Calculated properties

monoclinic Fe2CoPt2 (C2/m); r2SCAN; ΔH_f -0.2 eV atom⁻¹
monoclinic Li2Mg5H12 (C2/m); r2SCAN shifted to the HSE06 gap; refractive index in the long-wavelength limit 1.93; optical dielectric constant 3.74; refractive index at 589 nm 2.00; long-wavelength refractive-index anisotropy 0.033; Δn(589 nm) 0.039; Abbe number 21